Task: estimate the GGA-PBEsol result for CFe2GeSc (Cmcm, #63).
Answer: incompressibility 176 GPa

Task: estimate the r²SCAN result for BaGeTe4Tl2 (P-421c, #114).
Answer: incompressibility 21 GPa

Task: estimate the r²SCAN result for CsFe2P4 (Fddd, #70).
Answer: incompressibility 56 GPa

Task: estimate the r²SCAN+rVV10 result for Bi7CoO6(BO3)4 (P1).
Answer: incompressibility 40 GPa

Task: estimate the r²SCAN+rVV10 result for Bi36FeRh11 (P-3, #147).
Answer: incompressibility 80 GPa

Task: estimate the r²SCAN result for TaMn7Ni8Sb8 (F-43m).
Answer: incompressibility 118 GPa

Task: estimate the r²SCAN result for Ni2Y (P63/mmc, #194).
Answer: incompressibility 126 GPa

Task: estimate the r²SCAN+D4 result for bismuth zinc titanate (P312, #149).
Answer: incompressibility 150 GPa